Simulation summary

Within PBEsol, a neutral Al interstitial in LiAlO2 [P41212] (32-atom cell) is found to have a maximum host-atom displacement Δr_max of 2.755 Å.
Within PBE, a neutral native Si interstitial in ordered Ge0.25Si0.75 [P2/m] (supercell size: 32 atoms) is found to have a maximum host-atom displacement Δr_max of 1.431 Å.
Within PBEsol, a neutral missing O atom (site 2 of 6) in ordered Hf0.25Zr0.75O2 [Pmm2] (supercell size: 24 atoms) is found to have a maximum host-atom displacement Δr_max of 0.190 Å.
A neutral interstitial O atom in rock-salt TiN (supercell size: 32 atoms) was studied in r2SCAN, where its maximum host-atom displacement Δr_max equals 0.304 Å.